DFT results

Within r2SCAN+rVV10, (001)-oriented polar orthorhombic Hf0.5Zr0.5O2 (space group Pca2_1) between short-circuited (110)-oriented tungsten electrodes (8 cation planes thick, ordered alloy, bcc W strained to fit the film, abrupt single-domain model, polarization counted from cubic fluorite, polarized from bottom to top, with one added O atom between cation planes 5 and 6 from the bottom, one per 79 Å², neutral cell, planes counted from the interface that the polarization points away from) (remark: not checked against measurements) is found to have a DOS at the Fermi level in cation layer 7 of 0.0089 per eV per cation and a DOS at the Fermi level in cation layer 8 of 0.19 per eV per cation.
a shorted capacitor of wurtzite Al0.67Sc0.33N (0001) between Ti-ended TiN(111) electrodes (8 cation planes thick, ordered alloy with zigzag chains of the rarer cation, rock-salt TiN strained to fit the film, abrupt single-domain model, with Mo in place of the metal of the electrode's first plane at its top interface, polarized toward the top interface, planes counted from the interface that the polarization points away from) was studied in r2SCAN+rVV10 (remark: not checked against measurements; the electrode is strained by up to 5.6%), where its DOS at the Fermi level in cation layer 7 equals 0.012 per eV per cation and its DOS at the Fermi level in cation layer 8 equals 0.047 per eV per cation.